DFT results

* amorphous 40.3Al<sub>2</sub>O<sub>3</sub>–56.1ZrO<sub>2</sub>–3.6Ta<sub>2</sub>O<sub>5</sub> (mol%): r2SCAN+rVV10 (remark: a learned potential made the glass) Cahill-Pohl minimum thermal conductivity at 300 K 1.2 W/(m K), Cahill-Pohl minimum thermal conductivity at high temperature 1.5 W/(m K), longitudinal speed of sound 6.50 km/s, transverse speed of sound 3.47 km/s
* amorphous 31.6In<sub>2</sub>O<sub>3</sub>–34.2ZnO–34.2ZrO<sub>2</sub> (mol%): r2SCAN+rVV10 (remark: a learned potential made the glass) Cahill-Pohl minimum thermal conductivity at 300 K 0.93 W/(m K), Cahill-Pohl minimum thermal conductivity at high temperature 1.0 W/(m K), longitudinal speed of sound 5.27 km/s, transverse speed of sound 2.58 km/s
* amorphous 46HfO<sub>2</sub>–39.1BaO–14.9La<sub>2</sub>O<sub>3</sub> (mol%): r2SCAN+rVV10 (remark: a learned potential made the glass) Cahill-Pohl minimum thermal conductivity at 300 K 0.63 W/(m K), Cahill-Pohl minimum thermal conductivity at high temperature 0.67 W/(m K), longitudinal speed of sound 3.93 km/s, transverse speed of sound 1.99 km/s
* amorphous Ti82Al18 oxide: r2SCAN+rVV10 (remark: a learned potential made the glass) Cahill-Pohl minimum thermal conductivity at 300 K 1.3 W/(m K), Cahill-Pohl minimum thermal conductivity at high temperature 1.6 W/(m K), longitudinal speed of sound 6.94 km/s, transverse speed of sound 3.63 km/s